DFT results

We ran r2SCAN+rVV10 on an anatase TiO₂ supercell of 8 formula units with 2 Ti replaced by Y and 1 O vacancy (lowest in energy of the arrangements tried, cell shape and volume relaxed, space group P1, parent anatase cell axes with a ≤ b) (remark: this method missed its lab check; the anatase cell is probably only metastable; the anatase cell may be better seen as another phase, as it has trigonal-prismatic sites; the anatase cell is partly reconstructed) and found that its polar soft-mode frequency ω_SM along a is 512 cm-1 and its fraction of the a-axis ionic permittivity due to the soft mode is 0.13.
When a MgO/ZnO superlattice (rock salt, (111) orientation) (2/2 cation-plane sequence, zero-stress R3̄m structure, pseudocubic axis convention a ≤ b ≤ c) is calculated with r2SCAN+rVV10 (remark: this method missed its lab check), the polar soft-mode frequency ω_SM along a is 254 cm-1, the soft-mode frequency (E ∥ b) is 254 cm-1, the soft phonon frequency for polarization along c is 254 cm-1, the fraction of the a-axis ionic permittivity due to the soft mode is 0.29, the fractional soft-mode contribution to ε_ion along b is 0.29 and the c-axis soft-mode contribution normalized to the c-axis ionic dielectric constant is 0.29.